Computed values

The intrinsic stacking fault on (111) in gallium arsenide (GaAs) (F-43m) was studied in r2SCAN with an RPA correction, where its fault energy per unit area equals 46.7 mJ/m².
The superlattice extrinsic stacking fault on (111) in Cu3Pt (Pm-3m) (displacement vector 1/3[-1-12] on each of two successive planes) was studied in r²SCAN (remark: this method missed its lab check), where its fault energy per unit area equals 90.5 mJ/m².
Within HSE06 on r2SCAN geometries, the intrinsic stacking fault on (111) in silicon (Si) (Fd-3m) is found to have a fault energy per unit area of 52.7 mJ/m².
Within r²SCAN, the inclusion of four hexagonally stacked layers on (111) in Ge (Fd-3m) (both faces together) (remark: not checked against measurements) is found to have a fault energy per unit area of 161 mJ/m² and an unrelaxed fault energy of 166 mJ/m².
Within PBEsol on r2SCAN geometries, the intrinsic stacking fault on (111) in CdTe (F-43m) (with 10×10²⁰ free holes per cm³) (remark: not checked against measurements) is found to have a fault energy per unit area of 12.9 mJ/m².
The antiphase boundary on (112) in iron monoaluminide (FeAl) (Pm-3m) (1/2[11-1] translation across the fault plane) was studied in LDA on r2SCAN geometries (remark: the same calculation in r2SCAN missed its lab check), where its fault energy per unit area equals 581 mJ/m².
Within RPBE on r2SCAN geometries, the (111) planar fault of intrinsic type in a random face-centered cubic Cu0.917Ag0.083 alloy (unsegregated) (remark: the same calculation in r2SCAN missed its lab check) is found to have a γSF of 34.2 mJ/m².
Within r²SCAN, the antiphase boundary on (110) in zinc telluride (ZnTe) (F-43m) (laterally shifted from the ideal geometry, under 2% biaxial tension in the fault plane) (remark: not checked against measurements) is found to have a fault energy per unit area of 1127 mJ/m².